r2SCAN predicts that ScCu3Al2 (space group #194) has an interband ε_2 at 0.5 eV of 17, an interband ε_2 at 0.75 eV of 46, an interband ε_2 at 1 eV of 42, an interband ε_2 at 1.25 eV of 35, an interband ε_2 at 1.5 eV of 33 and an interband ε_2 at 2 eV of 21.

r2SCAN predicts that Ca3Ag4 (space group #148) has an interband ε_2 at 0.5 eV of 106, an interband ε_2 at 0.75 eV of 49, an interband ε_2 at 1 eV of 37, an interband ε_2 at 1.25 eV of 24, an interband ε_2 at 1.5 eV of 16 and an interband ε_2 at 2 eV of 8.5.

r2SCAN predicts that Cu3Ag (space group P4/mmm) has an interband ε_2 at 0.5 eV of 21, an interband ε_2 at 0.75 eV of 9.7, an interband ε_2 at 1 eV of 3.2, an interband ε_2 at 1.25 eV of 1.5, an interband ε_2 at 1.5 eV of 1.0 and an interband ε_2 at 2 eV of 5.5.

r2SCAN gives Y2Ir3Pd2B4 (space group #69) an interband ε_2 at 0.5 eV of 51, an interband ε_2 at 0.75 eV of 38, an interband ε_2 at 1 eV of 23, an interband ε_2 at 1.25 eV of 18, an interband ε_2 at 1.5 eV of 16 and an interband ε_2 at 2 eV of 17.

r2SCAN predicts that La2Ni7 (space group #194) has an interband ε_2 at 3 eV of 14 and an interband ε_2 at 5 eV of 8.6.

r2SCAN gives BaTaTeO6 (space group #163) an interband ε_2 at 3 eV of 2.2 and an interband ε_2 at 5 eV of 0.95.

r2SCAN gives LaSi3 (space group #63) an interband ε_2 at 0.5 eV of 59, an interband ε_2 at 0.75 eV of 37, an interband ε_2 at 1 eV of 34, an interband ε_2 at 1.25 eV of 25, an interband ε_2 at 1.5 eV of 21 and an interband ε_2 at 2 eV of 16.

r2SCAN gives AlB2-type YbSi2 an interband ε_2 at 0.5 eV of 62, an interband ε_2 at 0.75 eV of 59, an interband ε_2 at 1 eV of 58, an interband ε_2 at 1.25 eV of 50, an interband ε_2 at 1.5 eV of 38 and an interband ε_2 at 2 eV of 26.

r2SCAN predicts that V5MnRu4 (space group #123) has an interband ε_2 at 0.5 eV of 90, an interband ε_2 at 0.75 eV of 40, an interband ε_2 at 1 eV of 33, an interband ε_2 at 1.25 eV of 31, an interband ε_2 at 1.5 eV of 30 and an interband ε_2 at 2 eV of 31.

r2SCAN predicts that BaLaPt8B2 (space group #191) has an interband ε_2 at 3 eV of 16 and an interband ε_2 at 5 eV of 6.6.

r2SCAN gives Ca6AuZn5 (space group #65) an interband ε_2 at 3 eV of 6.2 and an interband ε_2 at 5 eV of 4.4.

r2SCAN predicts that ScNi2Si2 (space group P4/nmm) has an interband ε_2 at 3 eV of 14 and an interband ε_2 at 5 eV of 7.4.

r2SCAN gives Ca3Au2Pb3 (space group #189) an interband ε_2 at 0.5 eV of 41, an interband ε_2 at 0.75 eV of 28, an interband ε_2 at 1 eV of 44, an interband ε_2 at 1.25 eV of 38, an interband ε_2 at 1.5 eV of 30 and an interband ε_2 at 2 eV of 15.

r2SCAN gives ordered RhIn0.2Ga0.8 (space group #123) an interband ε_2 at 0.5 eV of 20, an interband ε_2 at 0.75 eV of 25, an interband ε_2 at 1 eV of 27, an interband ε_2 at 1.25 eV of 24, an interband ε_2 at 1.5 eV of 19 and an interband ε_2 at 2 eV of 14.

r2SCAN gives MgMnRuGa (space group #216) an interband ε_2 at 0.5 eV of 18, an interband ε_2 at 0.75 eV of 20, an interband ε_2 at 1 eV of 32, an interband ε_2 at 1.25 eV of 29, an interband ε_2 at 1.5 eV of 24 and an interband ε_2 at 2 eV of 22.

r2SCAN predicts that Y2RhAu3Al4 (space group #115) has an interband ε_2 at 3 eV of 10 and an interband ε_2 at 5 eV of 6.9.

r2SCAN gives Y4Ni3Ag (space group Pmm2) an interband ε_2 at 3 eV of 11 and an interband ε_2 at 5 eV of 4.8.

r2SCAN predicts that HfAuIn (space group #139) has an interband ε_2 at 0.5 eV of 17, an interband ε_2 at 0.75 eV of 10, an interband ε_2 at 1 eV of 13, an interband ε_2 at 1.25 eV of 17, an interband ε_2 at 1.5 eV of 23 and an interband ε_2 at 2 eV of 32.

r²SCAN+rVV10 predicts that AgInTiTe3 (space group #11) has an interband ε_2 at 0.5 eV of 15, an interband ε_2 at 0.75 eV of 11, an interband ε_2 at 1 eV of 12, an interband ε_2 at 1.25 eV of 13, an interband ε_2 at 1.5 eV of 15 and an interband ε_2 at 2 eV of 19.

r2SCAN gives Mg3Ga (space group #194) an interband ε_2 at 0.5 eV of 95, an interband ε_2 at 0.75 eV of 72, an interband ε_2 at 1 eV of 40, an interband ε_2 at 1.25 eV of 40, an interband ε_2 at 1.5 eV of 51 and an interband ε_2 at 2 eV of 29.

r2SCAN predicts that PaRu3Ga2 (space group #164) has an interband ε_2 at 3 eV of 23 and an interband ε_2 at 5 eV of 14.

r2SCAN predicts that CoIrPt (space group #107) has an interband ε_2 at 0.5 eV of 166, an interband ε_2 at 0.75 eV of 101, an interband ε_2 at 1 eV of 73, an interband ε_2 at 1.25 eV of 56, an interband ε_2 at 1.5 eV of 44 and an interband ε_2 at 2 eV of 30.

r2SCAN predicts that BaPdPt (space group #74) has an interband ε_2 at 0.5 eV of 18, an interband ε_2 at 0.75 eV of 21, an interband ε_2 at 1 eV of 19, an interband ε_2 at 1.25 eV of 19, an interband ε_2 at 1.5 eV of 22 and an interband ε_2 at 2 eV of 24.

r2SCAN predicts that Pd4Ag3Al (space group I4/mmm) has an interband ε_2 at 3 eV of 9.0 and an interband ε_2 at 5 eV of 4.5.

r2SCAN gives Sc2Rh (space group #227) an interband ε_2 at 3 eV of 14 and an interband ε_2 at 5 eV of 8.1.

r²SCAN+rVV10 gives Ba2GeSb2 (space group #12) an interband ε_2 at 3 eV of 13 and an interband ε_2 at 5 eV of 7.6.

r2SCAN predicts that ZrCo4Rh (space group #216) has an interband ε_2 at 0.5 eV of 101, an interband ε_2 at 0.75 eV of 75, an interband ε_2 at 1 eV of 82, an interband ε_2 at 1.25 eV of 46, an interband ε_2 at 1.5 eV of 36 and an interband ε_2 at 2 eV of 20.

r2SCAN gives MgZr2Rh5B2 (space group P4/mbm) an interband ε_2 at 3 eV of 16 and an interband ε_2 at 5 eV of 12.

r2SCAN gives MgAg8Ga2 (space group #12) an interband ε_2 at 0.5 eV of 99, an interband ε_2 at 0.75 eV of 48, an interband ε_2 at 1 eV of 29, an interband ε_2 at 1.25 eV of 21, an interband ε_2 at 1.5 eV of 17 and an interband ε_2 at 2 eV of 13.

r2SCAN predicts that Ba2AgZn2 (space group #38) has an interband ε_2 at 0.5 eV of 57, an interband ε_2 at 0.75 eV of 46, an interband ε_2 at 1 eV of 34, an interband ε_2 at 1.25 eV of 24, an interband ε_2 at 1.5 eV of 16 and an interband ε_2 at 2 eV of 13.

r²SCAN+rVV10 predicts that NbSiTe (space group P4/nmm) has an interband ε_2 at 0.5 eV of 24, an interband ε_2 at 0.75 eV of 15, an interband ε_2 at 1 eV of 10, an interband ε_2 at 1.25 eV of 8.0, an interband ε_2 at 1.5 eV of 7.4 and an interband ε_2 at 2 eV of 9.2.

r2SCAN predicts that Sr2AgSn (space group #123) has an interband ε_2 at 0.5 eV of 13, an interband ε_2 at 0.75 eV of 29, an interband ε_2 at 1 eV of 34, an interband ε_2 at 1.25 eV of 27, an interband ε_2 at 1.5 eV of 19 and an interband ε_2 at 2 eV of 9.7.